Relaxed structures from a DFT study of Ni on Ga's site at the Ga core of the 30° Shockley partial in GaP (F-43m)

They can include metastable forms and reference structures, such as a clean host or a free molecule. Learned potentials proposed many of the starting structures, and made any amorphous part.

The defect in the dipole's cell (Ga287NiP288, charge -1, net moment 2 μB), relaxed in r2SCAN:
576
Lattice="20.6184 -18.908 0.9328 19.5518 18.908 -0.8187 0 0 15.4207" pbc="T T T"
P 12.014 9.048 -0.342
Ga 27.628 9.816 -0.274
P 16.533 5.897 -0.171
Ga 25.451 6.661 -0.186
P 18.74 9.033 -0.153
P 25.413 9.023 -0.196
Ga 14.26 9.828 -0.222
P 14.285 12.193 -0.199
P 21.071 2.741 -0.06
Ga 16.599 3.54 -0.106
Ga 23.294 3.524 -0.081
P 23.225 5.885 -0.137
Ga 18.768 6.673 -0.138
Ga 20.97 9.812 -0.147
P 20.97 12.174 -0.116
Ga 16.528 12.973 -0.126
Ga 23.191 12.956 -0.143
P 23.212 15.317 -0.073
P 16.591 15.334 -0.045
Ga 18.832 16.134 -0.019
P 12.471 -0.443 0.141
Ga 14.626 0.396 0.054
Ga 21.181 0.383 0.05
Ga 25.833 -2.729 0.233
Ga 12.492 -2.812 0.278
P 28.168 -6.665 0.39
P 30.424 -3.441 0.389
Ga 10.315 -6.066 0.45
Ga 30.407 -5.824 0.481
P 10.346 -3.749 0.456
P 8.07 -6.746 0.571
Ga 5.864 -2.793 0.688
Ga 32.689 -2.684 0.821
P 5.908 -0.413 0.823
Ga 3.759 0.424 0.927
P 39.643 -0.406 1.056
Ga 37.436 0.397 1.11
P 32.854 -0.339 1.211
P 4.059 2.773 1.152
Ga 6.327 3.544 1.218
P 6.384 5.907 1.318
Ga 33.081 3.589 1.407
P 30.848 2.93 1.505
P 33.186 5.943 1.464
Ga 8.638 6.666 1.5
P 9.215 -0.604 1.616
P 10.985 2.697 1.626
Ga 28.78 6.685 1.567
P 28.743 9.048 1.627
Ga 10.894 9.866 1.56
Ga 13.214 3.532 1.735
P 13.161 5.894 1.661
P 26.56 5.894 1.735
Ga 15.401 6.679 1.742
P 15.386 9.041 1.719
Ga 24.305 9.805 1.738
P 17.723 2.746 1.845
Ga 26.601 3.525 1.785
P 19.885 5.887 1.798
Ga 22.113 6.666 1.789
P 22.081 9.027 1.777
Ga 17.623 9.821 1.772
P 17.637 12.183 1.804
P 24.295 12.166 1.767
Ga 19.868 12.968 1.822
P 28.891 -0.381 1.89
Ga 24.535 0.391 1.942
P 24.388 2.745 1.86
Ga 19.95 3.528 1.856
P 19.919 15.33 1.9
Ga 22.145 16.129 1.883
P 15.648 -0.401 2.035
P 22.321 -0.405 1.979
Ga 11.305 0.373 1.995
Ga 17.861 0.391 1.994
P 18.007 -16.142 2.111
Ga 20.227 -15.345 2.083
P 20.231 -3.546 2.109
Ga 15.775 -2.761 2.134
Ga 22.456 -2.76 2.112
P 20.293 -12.983 2.16
Ga 15.843 -12.193 2.213
Ga 22.523 -12.197 2.173
P 15.861 -9.833 2.241
P 22.548 -9.834 2.201
Ga 18.079 -9.049 2.2
Ga 24.783 -9.049 2.246
P 18.063 -6.689 2.186
P 24.778 -6.687 2.221
Ga 20.286 -5.904 2.172
P 13.571 -3.566 2.222
P 26.976 -3.529 2.201
Ga 29.208 -2.693 2.241
Ga 30.928 0.699 2.205
Ga 13.608 -5.929 2.261
Ga 27.014 -5.889 2.29
Ga 9.191 -2.894 2.308
P 29.279 -9.861 2.392
Ga 11.412 -9.091 2.363
P 11.402 -6.735 2.397
P 31.532 -6.662 2.443
Ga 6.959 -5.967 2.511
P 6.975 -3.612 2.562
Ga 7.215 0.39 2.63
Ga 33.784 -5.903 2.65
P 33.836 -3.542 2.729
Ga 36.101 -2.771 2.822
P 2.734 -0.408 2.859
Ga 0.534 0.403 2.913
P 36.33 -0.413 3.018
Ga 34.132 0.373 3.106
P 7.5 2.71 3.133
P 34.22 2.761 3.291
Ga 32.085 6.709 3.412
Ga 9.779 3.447 3.478
Ga 29.891 3.685 3.507
P 9.774 5.837 3.46
P 29.848 6.014 3.533
P 12.014 9.046 3.514
Ga 12.013 6.667 3.563
Ga 14.258 9.831 3.634
Ga 27.638 9.818 3.569
P 14.349 2.742 3.705
P 27.72 2.763 3.714
P 16.528 5.889 3.686
P 23.229 5.889 3.718
Ga 18.763 6.67 3.718
Ga 25.452 6.676 3.658
P 18.741 9.032 3.702
P 25.417 9.037 3.658
Ga 20.972 9.815 3.708
P 14.277 12.198 3.658
P 20.981 12.179 3.738
Ga 16.521 12.973 3.733
Ga 23.207 12.966 3.711
Ga 27.802 0.386 3.831
P 21.067 2.743 3.798
Ga 16.589 3.529 3.753
Ga 23.282 3.529 3.777
P 16.575 15.334 3.818
P 23.258 15.333 3.779
Ga 18.813 16.131 3.84
P 19.002 -0.403 3.914
P 25.605 -0.402 3.91
Ga 14.474 0.391 3.933
Ga 21.21 0.387 3.897
P 21.332 -16.137 4.004
Ga 16.879 -15.351 4.047
Ga 23.569 -15.34 4.019
Ga 19.113 -2.76 4.028
P 12.23 -0.419 4.04
P 16.954 -12.986 4.124
P 23.639 -12.979 4.103
Ga 19.174 -12.199 4.094
P 19.195 -9.835 4.125
Ga 21.422 -9.05 4.125
P 21.409 -6.689 4.108
Ga 16.949 -5.91 4.116
Ga 23.641 -5.906 4.133
P 16.899 -3.55 4.057
P 23.587 -3.548 4.062
Ga 12.439 -2.775 4.137
Ga 25.818 -2.749 4.095
Ga 25.881 -12.197 4.168
P 25.915 -9.83 4.187
Ga 14.751 -9.058 4.18
P 14.735 -6.701 4.174
P 28.171 -6.663 4.243
P 30.44 -3.442 4.24
P 12.541 -9.851 4.263
Ga 28.158 -9.04 4.293
Ga 10.26 -5.91 4.312
Ga 30.413 -5.826 4.334
P 10.221 -3.515 4.326
P 8.062 -6.729 4.424
Ga 5.937 -2.793 4.536
P 6.189 -0.424 4.632
Ga 32.73 -2.726 4.663
Ga 3.942 0.396 4.748
Ga 31.005 0.643 4.7
P 39.578 -0.407 4.926
Ga 37.374 0.4 4.991
P 4.091 2.76 4.996
P 33.054 -0.408 5.055
Ga 6.347 3.533 5.058
P 6.394 5.9 5.162
Ga 33.177 3.606 5.256
P 33.203 5.955 5.324
Ga 8.643 6.666 5.348
P 30.979 2.883 5.411
Ga 10.894 9.867 5.415
P 10.942 2.673 5.506
P 13.149 5.877 5.521
Ga 28.757 6.729 5.485
P 28.74 9.076 5.495
Ga 13.193 3.508 5.601
Ga 26.61 3.54 5.628
P 26.554 5.904 5.586
Ga 15.394 6.67 5.597
Ga 22.113 6.666 5.643
P 15.382 9.034 5.572
P 22.079 9.026 5.633
Ga 17.622 9.816 5.625
Ga 24.303 9.803 5.596
P 24.29 12.161 5.628
P 29.069 -0.333 5.731
P 17.726 2.747 5.699
P 24.397 2.748 5.709
Ga 19.95 3.529 5.714
P 19.886 5.888 5.653
P 17.639 12.178 5.654
Ga 19.871 12.967 5.672
P 19.925 15.33 5.744
Ga 22.152 16.134 5.723
P 15.67 -0.406 5.832
P 22.301 -0.405 5.85
Ga 17.876 0.391 5.816
Ga 24.506 0.389 5.824
Ga 20.215 -15.343 5.937
P 17.988 -16.14 5.961
P 20.288 -12.981 6.015
Ga 22.518 -12.19 6.028
P 18.063 -6.686 6.047
Ga 20.286 -5.904 6.031
P 13.574 -3.569 6.044
P 20.229 -3.545 5.97
Ga 15.778 -2.765 5.973
Ga 22.453 -2.761 5.971
Ga 11.175 0.364 6.045
Ga 15.861 -12.184 6.069
P 15.866 -9.826 6.101
P 22.548 -9.828 6.056
Ga 18.084 -9.046 6.059
Ga 24.785 -9.043 6.103
P 24.784 -6.679 6.076
Ga 13.614 -5.93 6.102
Ga 27.024 -5.879 6.144
P 26.996 -3.514 6.053
Ga 29.236 -2.667 6.088
P 29.28 -9.862 6.245
Ga 11.417 -9.086 6.19
P 11.406 -6.734 6.189
P 31.53 -6.662 6.301
Ga 6.953 -5.979 6.377
Ga 9.158 -2.891 6.375
Ga 33.781 -5.903 6.516
P 6.951 -3.629 6.455
P 33.826 -3.542 6.609
P 2.766 -0.402 6.647
Ga 36.087 -2.763 6.689
Ga 0.561 0.403 6.718
Ga 7.084 0.408 6.684
P 36.268 -0.401 6.915
Ga 34.053 0.423 7.031
P 7.461 2.738 7.011
P 9.156 -0.598 7.062
P 34.236 2.786 7.17
Ga 9.755 3.467 7.348
P 9.765 5.85 7.318
Ga 32.087 6.72 7.273
Ga 29.899 3.59 7.376
P 29.871 5.95 7.386
Ga 12.009 6.671 7.419
P 12.014 9.048 7.369
Ga 27.624 9.822 7.437
P 16.533 5.897 7.54
Ga 25.446 6.666 7.524
P 25.412 9.026 7.515
Ga 14.26 9.827 7.489
P 14.285 12.192 7.512
Ga 27.887 0.425 7.627
P 14.372 2.743 7.559
P 27.711 2.777 7.56
Ga 16.598 3.54 7.607
Ga 23.294 3.527 7.635
P 23.224 5.887 7.575
Ga 18.768 6.674 7.573
P 18.74 9.033 7.558
Ga 20.97 9.813 7.565
P 20.97 12.174 7.595
Ga 16.529 12.972 7.584
Ga 23.192 12.956 7.568
P 23.212 15.317 7.638
P 25.669 -0.389 7.738
P 21.072 2.742 7.654
P 16.593 15.332 7.664
Ga 18.834 16.133 7.69
P 21.342 -16.138 7.844
P 18.965 -0.399 7.778
Ga 14.627 0.397 7.765
Ga 21.183 0.384 7.763
Ga 16.9 -15.347 7.914
Ga 23.579 -15.343 7.859
P 23.643 -12.981 7.949
P 16.883 -3.544 7.915
P 23.598 -3.541 7.915
Ga 19.101 -2.757 7.884
Ga 25.83 -2.741 7.943
P 12.471 -0.443 7.852
P 16.96 -12.982 7.984
Ga 19.179 -12.196 7.953
Ga 25.887 -12.207 8.016
P 19.2 -9.833 7.981
P 25.916 -9.837 8.04
Ga 14.745 -9.053 8.038
Ga 21.426 -9.047 7.982
P 14.722 -6.692 8.032
P 21.415 -6.686 7.963
Ga 16.94 -5.905 7.973
Ga 23.647 -5.9 7.988
Ga 12.493 -2.811 7.988
P 12.525 -9.828 8.12
Ga 28.158 -9.045 8.147
P 28.168 -6.667 8.1
P 30.426 -3.445 8.1
Ga 10.316 -6.065 8.161
Ga 30.408 -5.828 8.192
P 10.346 -3.747 8.167
P 8.069 -6.742 8.282
Ga 5.865 -2.794 8.398
Ga 32.696 -2.696 8.532
P 5.908 -0.414 8.533
Ga 3.759 0.424 8.636
P 39.647 -0.407 8.764
Ga 37.441 0.395 8.818
P 32.871 -0.354 8.925
P 4.058 2.773 8.862
Ga 6.327 3.544 8.928
P 6.384 5.907 9.028
Ga 33.168 3.598 9.133
P 33.2 5.95 9.182
Ga 8.638 6.666 9.211
P 9.214 -0.604 9.326
P 10.984 2.697 9.337
P 30.959 2.888 9.307
Ga 28.767 6.719 9.332
P 28.744 9.069 9.345
Ga 10.893 9.866 9.271
Ga 13.212 3.532 9.446
P 13.161 5.894 9.371
P 26.563 5.899 9.444
P 15.385 9.041 9.43
Ga 26.633 3.535 9.518
P 19.886 5.888 9.51
Ga 15.401 6.679 9.453
Ga 22.114 6.667 9.504
P 22.081 9.027 9.489
Ga 17.623 9.821 9.483
Ga 24.305 9.806 9.453
P 17.637 12.183 9.515
P 24.296 12.166 9.478
Ga 19.868 12.968 9.533
P 28.889 -0.385 9.604
P 17.726 2.748 9.557
P 24.416 2.748 9.566
Ga 19.954 3.529 9.571
P 19.919 15.33 9.611
Ga 22.145 16.129 9.594
P 15.65 -0.4 9.746
P 22.327 -0.401 9.69
Ga 11.304 0.373 9.706
Ga 17.862 0.392 9.706
Ga 24.544 0.39 9.659
P 18.022 -16.143 9.812
Ga 20.238 -15.345 9.788
P 20.234 -3.543 9.819
Ga 15.777 -2.759 9.845
Ga 22.459 -2.757 9.823
P 20.296 -12.983 9.87
Ga 15.86 -12.187 9.927
Ga 22.525 -12.196 9.882
P 22.549 -9.833 9.912
Ga 18.085 -9.046 9.912
P 18.066 -6.686 9.897
P 24.778 -6.687 9.931
Ga 20.289 -5.902 9.883
P 13.572 -3.563 9.933
P 26.975 -3.531 9.912
Ga 30.946 0.633 9.949
P 15.866 -9.828 9.953
Ga 24.784 -9.049 9.956
Ga 13.611 -5.925 9.973
Ga 27.014 -5.891 10.001
Ga 9.19 -2.894 10.019
Ga 29.208 -2.7 9.953
P 29.278 -9.861 10.103
Ga 11.419 -9.083 10.082
P 11.404 -6.729 10.109
P 31.532 -6.662 10.156
Ga 6.96 -5.968 10.226
P 6.975 -3.613 10.273
Ga 7.215 0.39 10.34
Ga 33.785 -5.906 10.362
P 33.84 -3.546 10.442
Ga 36.105 -2.776 10.533
P 2.734 -0.408 10.569
Ga 0.535 0.403 10.623
P 36.345 -0.42 10.729
Ga 34.151 0.365 10.819
P 7.498 2.711 10.843
P 34.276 2.75 11.001
Ga 32.095 6.711 11.137
Ga 9.778 3.447 11.189
P 9.773 5.837 11.17
P 12.014 9.046 11.225
Ga 29.929 3.684 11.279
P 29.86 6.012 11.259
Ga 12.012 6.667 11.274
Ga 14.258 9.831 11.346
Ga 27.64 9.816 11.299
P 14.349 2.742 11.416
P 27.75 2.767 11.439
P 16.528 5.89 11.396
P 23.235 5.888 11.429
Ga 18.764 6.671 11.429
Ga 25.459 6.672 11.384
P 18.741 9.032 11.412
P 25.419 9.033 11.37
Ga 20.972 9.815 11.42
P 14.277 12.198 11.371
P 20.981 12.179 11.449
Ga 16.521 12.973 11.445
Ga 23.206 12.966 11.422
P 21.085 2.746 11.507
Ga 16.589 3.529 11.464
Ga 23.308 3.528 11.494
P 16.575 15.333 11.531
P 23.257 15.333 11.49
P 19.006 -0.4 11.625
P 25.615 -0.398 11.625
Ga 14.474 0.391 11.644
Ga 21.215 0.389 11.609
Ga 27.816 0.389 11.557
Ga 18.813 16.131 11.551
P 21.333 -16.137 11.715
Ga 23.569 -15.34 11.73
Ga 19.115 -2.758 11.739
Ga 16.917 -15.35 11.755
P 16.962 -12.984 11.838
P 23.64 -12.979 11.814
Ga 19.18 -12.196 11.806
P 19.198 -9.832 11.836
Ga 21.424 -9.047 11.836
P 21.411 -6.686 11.819
Ga 16.951 -5.908 11.827
Ga 23.643 -5.903 11.844
P 16.901 -3.549 11.768
P 23.59 -3.545 11.774
Ga 12.439 -2.775 11.848
Ga 25.821 -2.746 11.808
P 12.23 -0.419 11.75
Ga 25.881 -12.197 11.879
P 25.915 -9.83 11.898
Ga 14.755 -9.056 11.894
P 14.737 -6.699 11.885
P 12.546 -9.85 11.977
Ga 28.159 -9.039 12.004
P 28.171 -6.661 11.955
Ga 10.26 -5.91 12.026
Ga 30.412 -5.821 12.046
P 10.221 -3.515 12.037
P 30.44 -3.435 11.954
P 8.063 -6.731 12.14
Ga 5.936 -2.792 12.247
P 6.188 -0.423 12.343
Ga 32.732 -2.721 12.374
Ga 31.028 0.677 12.435
Ga 3.941 0.397 12.459
P 39.581 -0.407 12.638
Ga 37.379 0.4 12.705
P 4.09 2.76 12.708
P 33.064 -0.405 12.766
Ga 6.345 3.533 12.769
Ga 33.192 3.594 12.939
P 6.394 5.9 12.872
P 33.207 5.946 13.04
Ga 8.642 6.667 13.059
Ga 10.893 9.869 13.125
P 10.942 2.673 13.216
P 31.018 2.9 13.169
P 13.149 5.877 13.231
Ga 28.786 6.694 13.249
P 28.747 9.054 13.214
Ga 13.193 3.508 13.31
P 26.565 5.899 13.302
Ga 15.393 6.67 13.307
P 15.382 9.034 13.283
P 22.08 9.025 13.343
Ga 17.622 9.816 13.336
Ga 24.304 9.801 13.308
P 24.29 12.16 13.338
P 17.729 2.747 13.407
P 24.426 2.751 13.426
Ga 19.955 3.528 13.42
Ga 26.661 3.535 13.393
P 19.887 5.887 13.362
Ga 22.115 6.665 13.355
P 17.639 12.178 13.366
Ga 19.871 12.968 13.383
Ga 22.151 16.134 13.434
P 15.671 -0.406 13.542
P 29.083 -0.311 13.457
Ga 17.876 0.391 13.526
Ga 24.513 0.394 13.541
P 19.925 15.33 13.456
P 22.306 -0.402 13.561
P 17.996 -16.14 13.682
Ga 20.219 -15.343 13.653
P 20.29 -12.98 13.727
Ga 22.519 -12.189 13.74
Ga 20.287 -5.902 13.742
P 20.231 -3.544 13.681
Ga 15.778 -2.765 13.684
Ga 22.455 -2.758 13.683
Ga 15.857 -12.185 13.781
P 15.867 -9.827 13.813
P 22.549 -9.827 13.767
Ga 18.084 -9.045 13.77
Ga 24.786 -9.041 13.813
P 18.064 -6.686 13.758
P 24.786 -6.677 13.787
Ga 13.613 -5.932 13.814
P 13.574 -3.57 13.755
P 27 -3.508 13.765
Ga 29.235 -2.646 13.801
Ga 11.175 0.364 13.755
Ga 11.416 -9.091 13.908
P 11.406 -6.738 13.901
Ga 27.026 -5.873 13.855
P 29.28 -9.861 13.956
P 31.529 -6.66 14.012
Ga 6.953 -5.979 14.09
Ga 9.158 -2.891 14.087
Ga 33.78 -5.9 14.227
P 6.95 -3.628 14.166
P 33.824 -3.538 14.321
Ga 36.085 -2.76 14.401
P 2.766 -0.401 14.359
Ga 0.56 0.404 14.431
Ga 7.083 0.409 14.395
P 36.267 -0.399 14.628
Ga 34.054 0.433 14.745
P 7.461 2.739 14.721
P 9.156 -0.598 14.772
P 34.223 2.792 14.885
Ni 29.882 3.527 15.005
P 9.765 5.85 15.028
Ga 32.031 6.679 14.981
Ga 9.755 3.467 15.058
P 29.869 5.788 15.105
Ga 12.009 6.671 15.129
Ga 27.892 0.486 15.346
P 14.372 2.742 15.268
P 27.79 2.835 15.331
P 18.964 -0.401 15.487
P 25.679 -0.378 15.451
P 21.34 -16.138 15.562
Ga 16.887 -15.348 15.631
Ga 23.577 -15.342 15.573
P 16.882 -3.547 15.625
P 23.601 -3.537 15.626
Ga 19.099 -2.759 15.594
P 16.957 -12.983 15.696
P 23.643 -12.981 15.66
Ga 19.175 -12.196 15.664
Ga 25.886 -12.206 15.727
P 19.2 -9.833 15.692
Ga 14.732 -9.066 15.748
Ga 21.426 -9.046 15.692
P 14.718 -6.701 15.742
P 21.416 -6.685 15.674
Ga 16.936 -5.909 15.683
Ga 23.648 -5.897 15.698
P 12.516 -9.853 15.83
P 25.916 -9.836 15.75
Ga 28.158 -9.043 15.857
